{"formula": "laitakarite (Bi4Se3)", "xc": "r2SCAN", "Seebeck coefficient without doping at 300 K on which both models of scattering agree [μV/K]": 0}